Crystal	Symmetry	Case	Theory	Surface formation energy [J/m^2]
Pt2SSe2Te	Cm	(010) surface, 5.7 Å film	PET-MAD-S 1.6 (machine-learned potential)	0.9